DFT results

| Compound | Case | Theory | Remark | Result |
|---|---|---|---|---|
| C replacing one Se atom in isolated 1L puckered GeSe | - | dielectric-dependent range-separated hybrid r²SCAN | a charge is only barely stable; such values missed their lab check | trap level E_t − E_v (0/+1) 0.09 eV; trap depth E_c − E_t (0/+1) 2.57 eV; CTL (+1/0) w.r.t. vacuum -5.43 eV |
| OH-terminated amorphous SiO2 (4.1 OH nm⁻²) | reaction O-H* + MoO2Cl2 → O-MoO2Cl* + HCl at a full inhibitor layer of (diethylamino)trimethylsilane (bound by SiMe3(NEt2) + H* → SiC3H9* + C4H11N; 2.8 per nm²), less one molecule per cell,, 1.45 nm² cell, gas at 10 Pa | transition-state theory on ωB97M-V//r²SCAN+rVV10 | not checked against measurements; one patch of a glass that a learned potential made; the slab has a lower form; with estimated vibrations | E_a(from adsorbed state, 400 °C) in the Arrhenius rate law 0.93 eV; log10 of the surface reaction rate constant relative to the adsorbed state, k in s⁻¹, T = 400 °C 6.3; log10(k_rev/s⁻¹) at 400 °C 8.2; Arrhenius-form activation energy for release of the gaseous product from the surface at 400 °C 0.37 eV; log10(k_des/s⁻¹) of the gaseous product at 400 °C 12.4; log10 of the probability of reaction per gas-surface collision at 400 °C -6.5 |
| a-Si3N4 slab terminated by NH2 (4.3 nm⁻²) and NH (4.3 nm⁻²) | HfCl4 adsorbed on a full inhibitor layer of butanal (bound by butanal → C4H8O*; 0.9 per nm²), 1.16 nm² cell | HSE06-D3(BJ)//r²SCAN+rVV10 | not checked against measurements; one patch of a glass that a learned potential made; the slab has a lower form | E_ads of the molecule (negative = bound) -2.16 eV |
| 4H-SiC(0001), with one OH on each top Si atom | reaction O-H* + Hf(NMe2)4 → O-Hf(NMe2)3* + HNMe2 (first ligand exchange), 0.98 nm² cell | HSE06-D3(BJ)//r²SCAN+rVV10 | not checked against measurements; on the hexagonally stacked one of this polytype's two terraces | adsorption energy before reaction (negative if bound) -0.85 eV; energy change from the separated reactants to the separated products, at the energetically preferred site found -2.03 eV |
| reaction Ta(HN(CH3)2)(N(CH3)2)3(NH)* → Ta(N(CH3)2)3(NH)* + HN(CH3)2* on N-terminated ε-TaN(10-11) | - | rev-vdW-DF2 | this method puts whole depositions too far uphill | reaction energy at infinite separation of the adsorbed species -2.26 eV |
| amorphous In-Ga-Zn oxide (In:Ga:Zn = 3:1:2) | O atom (bonded to 1 In, 1 Ga and 1 Zn; 3.17 Å from the defect) at an O vacancy (charge +2; the missing O was bonded to 3 In and 1 Zn; nearest metals In at 2.4 Å, In at 2.5 Å, In at 2.6 Å, Zn at 2.8 Å and In at 3.5 Å) | r2SCAN meta-GGA | such values missed their lab check; a learned potential made the glass | C_Q(¹⁷O) -3.39 MHz; asymmetry parameter η of the electric field gradient tensor 0.74 |
| gaseous MoO2Cl2 | 10 Pa in 100 Pa of N2 | unimolecular rate theory on CCSD(T)//PBE0-D3(BJ) | the same calculation in ωB97M-V missed its lab check on main-group rates | decadic logarithm of the maximum total rate coefficient for single-step unimolecular decomposition in s⁻¹ at 100 °C -39.3; decadic logarithm of the maximum total rate coefficient for single-step unimolecular decomposition in s⁻¹ at 200 °C -27.8; decadic logarithm of the maximum total rate coefficient for single-step unimolecular decomposition in s⁻¹ at 300 °C -20.5; decadic logarithm of the maximum total rate coefficient for single-step unimolecular decomposition in s⁻¹ at 400 °C -15.4 |
| fluorinated wz-ZnO(10-10), 11.9 F nm⁻² | reaction Zn* + F* + Si(CH3)3(OCH3)(g) → Zn(OCH3)* + SiF(CH3)3(g) at a top Zn atom (originally bonded to 4 F and 1 O), 1.34 nm² cell | HSE06-D3(BJ)//r²SCAN+rVV10 | not checked against measurements; the surface is metastable, as it has a lower form | ΔE_rxn for the ligand-uptake step -0.57 eV |